{"compound": "Bi2GeO5", "space_group": "Cmc21, no. 36", "system": "(1 1 0) surface plane, outermost layer O, subsurface Bi and Ge, from the bulk band edges", "method": "DFT-HSE06", "electron affinity (EA) [eV]": 2.63}
{"compound": "kotoite (Mg3(BO3)2)", "system": "B-site vacancy (V_B)", "method": "r²SCAN with HSE06 band edges", "remark": "further charges may be stable", "FWHM at 300 K of the luminescence from electron capture by a centre of charge -1 [eV]": 0.64}
{"compound": "W", "space_group": "Im-3m, no. 229", "system": "neutral vacancy (V_W), W-rich chemical potentials", "method": "DFT-r2SCAN", "formation energy E_f [eV]": 3.64, "observed": "W (Im-3m): vacancy formation energy 4 eV (positron annihilation)"}
{"compound": "BaSi(PO4)2", "space_group": "C2/m, no. 12", "system": "H at an interstitial site (H_i)", "method": "DFT-HSE06", "ε(-/+) − Ev [eV]": 4.51, "Ec − ε(-/+) [eV]": 2.88}